Computed values

Task: estimate the HISS+SOC result for MgCd$_{2}$Zn$_{2}$S$_{5}$(010) (Cm) (slab thickness = 7.9 Å).
Answer: electron affinity 3.40 eV

Task: estimate the rev-vdW-DF2 result for In$_{2}$Ga$_{2}$N$_{3}$As(11$\bar{2}$0) (R3m) (slab thickness = 3.5 Å).
Answer: electron affinity 4.03 eV

Task: estimate the PBEsol result for KTcO$_{3}$(001) (P2$_{1}$/m) (slab thickness = 13.0 Å).
Answer: electron affinity 2.61 eV

Task: estimate the r2SCAN+D4 result for a sheet of SrCdAsI (R-3m) (1 layer).
Answer: electron affinity 4.67 eV

Task: estimate the TM result for ZrTiAs$_{2}$Te$_{2}$(100) (Imm2) (slab thickness = 3.6 Å).
Answer: electron affinity 4.36 eV

Q: What does HSEsol give for a sheet of Bi4Sb2Se4Te5 (Cm) (1 layer) (remark: doubtful)?
A: The electron affinity is 4.58 eV.

Q: What does PBEsol give for ordered PbS$_{0.75}$Se$_{0.25}$(001) (Pmmn) (slab thickness = 16.8 Å)?
A: The electron affinity is 3.97 eV.

Q: What does HSE06 give for NaLi$_{2}$AsO$_{4}$(110) (Pmn2$_{1}$) (slab thickness = 8.4 Å)?
A: The electron affinity is 0.92 eV.